According to GGA-PBE, Al<sub>4</sub>HfZrC<sub>5</sub> (space group R3m) has an E<sub>form</sub> of -0.4 eV atom⁻¹.